Simulation summary

Q: What does r2SCAN+U give for CrSmTeO6 (space group P-31c, #163)?
A: The ab-plane effective electron mass is 0.88 m0 and the electron m* (∥ c) is 1.1 m0.

Q: What does DFT-r2SCAN give for CdK3H5 (space group I4/mcm, #140)?
A: The in-plane (ab) hole effective mass is 6.8 m0 and the hole eff. mass (c direction) is 2.1 m0.